Simulation summary

At the DFT-PBEsol level, SnInSrH [P3m1] shows a hole eff. mass (directional harmonic avg.) of 0.093 mₑ, a G$_{VRH}$ of 27.65 GPa, a Young's modulus (Voigt–Reuss–Hill average) of 67.48 GPa, an elastic tensor component C$_{11}$ of 100.8 GPa and an elastic tensor component C$_{12}$ of 32.53 GPa. At the DFT (LDA) level, ZnGeSe2 [R3m] shows a hole eff. mass (directional harmonic avg.) of 0.609 mₑ. At the r²SCAN+rVV10 level, In$_{3}$Sc$_{2}$GaN$_{6}$ [P3m1] (remark: doubtful) shows a hole eff. mass (directional harmonic avg.) of 0.496 mₑ. At the EV93 level, ordered CdS$_{0.625}$Te$_{0.375}$ [P3m1] shows a hole eff. mass (directional harmonic avg.) of 0.348 mₑ. At the WC level, NaPtO6I [P312] shows a hole eff. mass (directional harmonic avg.) of 1.832 mₑ. At the DFT-PBEsol level, MgBeZn4Te6 [P3m1] shows a hole eff. mass (directional harmonic avg.) of 0.263 mₑ, a G$_{VRH}$ of 22.00 GPa, a Young's modulus (Voigt–Reuss–Hill average) of 57.34 GPa, an elastic tensor component C$_{11}$ of 82.11 GPa and an elastic tensor component C$_{12}$ of 32.87 GPa. At the DFT-r2SCAN level, ordered Cs$_{2}$Se$_{0.5}$Te$_{0.5}$ [R-3m] (remark: doubtful) shows a hole eff. mass (directional harmonic avg.) of 2.341 mₑ. At the DFT-r2SCAN level, K2I3Cl [P-1] (remark: doubtful) shows a hole eff. mass (directional harmonic avg.) of 1.173 mₑ. At the TASK level, Al$_{3}$Ga$_{2}$P$_{3}$As$_{2}$ [R3m] shows a hole eff. mass (directional harmonic avg.) of 0.299 mₑ. At the DFT-r2SCAN level, IrAuS$_{2}$ [R-3m] shows a hole eff. mass (directional harmonic avg.) of 0.597 mₑ. At the DFT-PBEsol level, Sn₂SSeTe₂ [No. 5] shows a hole eff. mass (directional harmonic avg.) of 0.183 mₑ, a G$_{VRH}$ of 9.00 GPa, a Young's modulus (Voigt–Reuss–Hill average) of 23.03 GPa, a ν (Hill average) of 0.279 and a longitudinal sound velocity v$_{l}$ (polycrystalline) of 2.341 km/s. At the DFT-r2SCAN level, TiAg$_{4}$GeS$_{6}$ [P1] (remark: doubtful) shows a hole eff. mass (directional harmonic avg.) of 2.309 mₑ. According to mTASK, ScCsTe$_{2}$ [R-3m] has a hole eff. mass (directional harmonic avg.) of 0.380 mₑ. At the DFT-r2SCAN level, Mg$_{2}$PAt [I-42d] shows a hole eff. mass (directional harmonic avg.) of 1.141 mₑ. At the DFT-PBEsol level, MoNa$_{2}$F$_{5}$ [P4/mmm] (remark: not the ground state; doubtful) shows a hole eff. mass (directional harmonic avg.) of 2.372 mₑ. At the DFT-PBEsol level, GaNbO$_{4}$ (gallium niobate) [I-4] (remark: doubtful) shows a hole eff. mass (directional harmonic avg.) of 3.825 mₑ, an elastic tensor component C$_{11}$ of 82.63 GPa, an elastic tensor component C$_{12}$ of 35.44 GPa, an elastic tensor component C$_{13}$ of 51.65 GPa, an elastic tensor component C$_{33}$ of 75.95 GPa and a ν (Hill average) of 0.367. At the DFT-r2SCAN level, GaAl$_{3}$La$_{4}$O$_{12}$ [P-1] (remark: doubtful) shows a hole eff. mass (directional harmonic avg.) of 1.564 mₑ. At the rev-vdW-DF2 level, CdFrCl$_{3}$ [P6$_{3}$/mmc] (remark: doubtful) shows a hole eff. mass (directional harmonic avg.) of 1.454 mₑ. According to SCAN+rVV10, Ag$_{2}$Cs$_{2}$SeTe [P-6m2] (remark: doubtful: the gap is so narrow that the bands may be inverted) has a hole eff. mass (directional harmonic avg.) of 0.140 mₑ. At the TASK level, Al$_{2}$GaAs$_{2}$Sb [P3m1] shows a hole eff. mass (directional harmonic avg.) of 0.244 mₑ. According to SG4, Sr3TaN3 [Cmcm] (remark: doubtful) has a hole eff. mass (directional harmonic avg.) of 1.277 mₑ. At the r²SCAN+D3(BJ) level, Sn$_{4}$HfS$_{3}$Se$_{7}$ [P3m1] shows a hole eff. mass (directional harmonic avg.) of 0.298 mₑ. At the TASK level, TlK$_{3}$Br$_{4}$ [Pm-3m] shows a hole eff. mass (directional harmonic avg.) of 0.477 mₑ. At the TASK level, SrGeTe$_{2}$ [R-3m] shows a hole eff. mass (directional harmonic avg.) of 0.681 mₑ.